Simulation summary

crystal & system & theory & permanent electric dipole moment (μ) [D] & lowest harmonic frequency [cm-1] \\
\hline
gaseous IrF5, the monomer of Ir4F20 & from the crystal with space group P21/c, 2 formula units per primitive cell, hypothetical packing copied from the Rh analogue & rev-vdW-DF2 & 1.01 & 54 \\